Calculated properties

1. Cs2NpO2Br4 (C2/m, monoclinic): r2SCAN+U quadrupole coupling size (O) 1.26 MHz, highest NQR line (O) 0.375 MHz, field gradient Vzz (Br) -13.9 ×10²¹ V/m², field gradient's asymmetry (Br) 0.94, quadrupole coupling size (Br) 103 MHz, highest NQR line (Br) 58.8 MHz
2. Ga2CrPuO8 (Cmmm, orthorhombic): r2SCAN+U quadrupole coupling size (Cr) 22.7 MHz, highest NQR line (Cr) 13.1 MHz
3. Mg(HSeO3)2 (P21/c): r2SCAN quadrupole coupling size (H) 0.174 MHz, highest NQR line (H) 0.138 MHz, field gradient Vzz (Se) -38.8 ×10²¹ V/m², field gradient's asymmetry (Se) 0.49
4. RbCuF4 (P2_1/c, monoclinic): r2SCAN quadrupole coupling size (Cu) 124 MHz, highest NQR line (Cu) 62.0 MHz
5. Cu2NpRuO8 (Cmmm): r2SCAN+U quadrupole coupling size (Ru) 21.0 MHz, highest NQR line (Ru) 6.30 MHz
6. Rb2Mg3GeP4 (C222, orthorhombic): r2SCAN+rVV10 quadrupole coupling size (Ge) 5.68 MHz, highest NQR line (Ge) 0.947 MHz, field gradient Vzz (P) 8.93 ×10²¹ V/m², field gradient's asymmetry (P) 0.24
7. SrMgAg2Ge (Imm2, orthorhombic): r2SCAN quadrupole coupling size (Mg) 3.58 MHz, highest NQR line (Mg) 1.02 MHz, field gradient Vzz (Ge) -9.09 ×10²¹ V/m², field gradient's asymmetry (Ge) 0.89, quadrupole coupling size (Ge) 43.1 MHz, highest NQR line (Ge) 6.69 MHz
8. BaGa2Te4 (I422, tetragonal): r2SCAN+rVV10 quadrupole coupling size (Ga) 3.55 MHz, highest NQR line (Ga) 1.79 MHz, field gradient Vzz (Te) -36.6 ×10²¹ V/m², field gradient's asymmetry (Te) 0.37
9. LaNiAgGe2 (I-4m2, tetragonal): r2SCAN quadrupole coupling size (Ge) 33.7 MHz, highest NQR line (Ge) 5.57 MHz
10. Ca2Mn2Ge2N (C2/m, monoclinic): r2SCAN quadrupole coupling size (Mn) 47.8 MHz, highest NQR line (Mn) 13.0 MHz, field gradient Vzz (Ge) 8.01 ×10²¹ V/m², field gradient's asymmetry (Ge) 0.45, quadrupole coupling size (Ge) 37.9 MHz, highest NQR line (Ge) 6.22 MHz
11. NaLiSb2S4 (C2, monoclinic): r2SCAN quadrupole coupling size (Li) 0.046 MHz, highest NQR line (Li) 0.026 MHz
12. Ca2MgCl6 (C2/m, monoclinic): r2SCAN+rVV10 quadrupole coupling size (Mg) 3.46 MHz, highest NQR line (Mg) 0.934 MHz